Calculated properties

Formula, Symmetry, System, Theory, Remark, E_form [eV]
In5GaP5As, Pmm2, "neutral vacancy on the P sublattice (site 1 of 5), 24-atom supercell, elemental reference states", GGA-PBEsol, -, 2.24
SnSi4C2Ge3, Cm, "neutral C self-interstitial, 30-atom supercell, elemental reference states", DFT-LDA, doubtful: it includes the strain energy of another functional's geometry, 1.00
Mg3La4, Cmmm, "neutral La vacancy (14-fold site), 28-atom cell, Mg-rich", MACE-MPA-0 (machine-learned potential), -, 1.27
Fe2CoPt3Ni2, Pmmm, "neutral Pt vacancy (next to 4 Fe, 4 Ni and 4 Pt), 32-atom cell, from the pure elements", MACE-MPA-0 (machine-learned potential), -, 1.73
BaNi3Ge2, P63/mmc, "neutral Ni vacancy (12-fold site), 36-atom cell, from the pure elements", SevenNet-0 (machine-learned potential), -, 0.91
Cd5ZnSe3Te3, P3m1, "neutral vacancy on the Se sublattice (site 2 of 3), 36-atom supercell, elemental reference states", r2SCAN+D3(BJ), -, 3.49
MnAlB, C2/m, "neutral Al vacancy, 36-atom cell, from the pure elements", MACE-MPA-0 (machine-learned potential), -, 1.60
NiAu4Cu3, Pmmm, "neutral vacancy on the Cu sublattice (next to 8 Au, 2 Cu and 2 Ni), 32-atom supercell, elemental reference states", r²SCAN, -, 0.51
La3InO3, C2/m, "neutral O vacancy (site 3 of 3), 28-atom cell, from the pure elements", DFT-LDA, doubtful: it includes the strain energy of another functional's geometry, 6.39
Pt6ZnSb, P4/mmm, "neutral C interstitial, 32-atom supercell, elemental reference states", SOGGA, doubtful: it includes the strain energy of another functional's geometry, 2.23
ScTi3As2, I4mm, "neutral antisite As on the Ti sublattice (5-fold site), 30-atom supercell, elemental reference states", GGA-PBEsol, -, 2.62
Zn3S2Se, Pm, "neutral S vacancy (site 1 of 4), 24-atom cell, from the pure elements", r2SCAN+rVV10, -, 4.30
Pd2SnTe3Se3, Cm, "neutral vacancy on the Se sublattice (next to 2 Pd and 1 Sn), 27-atom supercell, elemental reference states", HSE, doubtful: it includes the strain energy of another functional's geometry, 0.62
InAl3As2Sb2, P-4m2, "neutral vacancy on the As sublattice, 32-atom supercell, elemental reference states", HSE, doubtful: it includes the strain energy of another functional's geometry, 3.61
Sr2PdCu4Sb3, P-4m2, "neutral Ar interstitial, 30-atom cell, from the pure elements", PET-OMat-S (machine-learned potential), -, 3.62
In3Al2P3Sb2, Cm, "neutral vacancy on the P sublattice (next to 1 Al and 3 In), 30-atom supercell, elemental reference states", SevenNet-0 (machine-learned potential), -, 1.93
In3Al4P2As5, Cm, "neutral vacancy on the Al sublattice (site 1 of 4), 42-atom supercell, elemental reference states", DFT-LDA, doubtful: it includes the strain energy of another functional's geometry, 4.42
NiGaSn, F-43m, "neutral Sn self-interstitial, 24-atom supercell, elemental reference states", HSE, doubtful: it includes the strain energy of another functional's geometry, 3.08
InAl7PAs7, Cm, "neutral antisite P on the As sublattice (site 2 of 5), 32-atom supercell, elemental reference states", PBEsol+D3(BJ), doubtful: it includes the strain energy of another functional's geometry, -0.18
Zr2Ti3NbN6, Pmm2, "neutral vacancy on the N sublattice (site 6 of 6), 48-atom supercell, elemental reference states", HSE, doubtful: it includes the strain energy of another functional's geometry, 2.26
Ni6AlTe2, Cm, "neutral antisite Ni on the Te sublattice (5-fold site), 36-atom supercell, elemental reference states", MACE-MPA-0 (machine-learned potential), -, 2.85
Ti3S4Se2, P3m1, "neutral vacancy on the S sublattice (site 4 of 4), 36-atom supercell, elemental reference states", r²SCAN, doubtful: it includes the strain energy of another functional's geometry, 2.88
Ti2Ru, P4/mmm, "neutral vacancy on the Ti sublattice (14-fold site), 24-atom supercell, Ti-rich conditions", GGA-PBEsol, -, 2.62
AgCuHgGeTe4, I-4, "neutral Ag vacancy, 32-atom cell, from the pure elements", HSE, doubtful: it includes the strain energy of another functional's geometry, 0.93
Mg6Ga5N, R-3c, "neutral Ga-on-Mg antisite, 24-atom cell, from the pure elements", HSE, doubtful: it includes the strain energy of another functional's geometry, 1.00
Sn2PtS5Se, -, "neutral Sn vacancy (next to 6 S) in a sheet, 27-atom cell, from the pure elements", MACE-MPA-0+D3(BJ) (machine-learned potential), -, 4.16
Ca3Pt6PdB2, C2/m, "neutral vacancy on the B sublattice, 36-atom supercell, elemental reference states", r2SCAN+SOC, doubtful: it includes the strain energy of another functional's geometry, 1.13
SrPd4Al8, C2/m, "neutral vacancy on the Al sublattice (10-fold site), 26-atom supercell, elemental reference states", PET-OMAD-S (machine-learned potential), -, 1.63
Zr5Ti3N8, P2/m, "neutral antisite Zr on the Ti sublattice (site 2 of 3), 32-atom supercell, elemental reference states", r2SCAN+D3(BJ)-ATM, -, -0.01
Sc6ZnIn, P4/mmm, "neutral vacancy on the Sc sublattice (next to 4 In and 8 Sc), 32-atom supercell, elemental reference states", r²SCAN, -, 1.37
La6SnGe, P4/mmm, "neutral vacancy on the La sublattice (next to 8 La and 4 Sn), 32-atom supercell, elemental reference states", r2SCAN+SOC, -, 1.17
SrRhIrGe2, I-4m2, "neutral vacancy on the Rh sublattice, 25-atom supercell, elemental reference states", r²SCAN, -, 1.69